Calculations on P21/c ZrO2 with 6.25% of the cations replaced by Ca and 12.5% by Ta (stress-free, one quasi-random Zr26Ta4Ca2O64 cell) with r2SCAN+rVV10 yield a mean atomic charge of Ta from Bader analysis of 3.02 e, a mean atomic charge of Zr from Bader analysis of 2.68 e, a mean atomic charge of Ca from Bader analysis of 1.58 e and a mean atomic charge of O from Bader analysis of -1.33 e. With r2SCAN+rVV10, we obtain for calcium and tantalum co-doped tetragonal-phase HfO2 (P42/nmc), at 3.12% and 6.25% of cation sites, respectively (stress-free, one quasi-random Hf29Ta2CaO64 cell) (remark: the tetragonal cell is distorted, and is tetragonal only on average) a mean atomic charge of Ta from Bader analysis of 3.03 e, a mean atomic charge of Hf from Bader analysis of 2.74 e, a mean atomic charge of Ca from Bader analysis of 1.59 e and a mean atomic charge of O from Bader analysis of -1.36 e.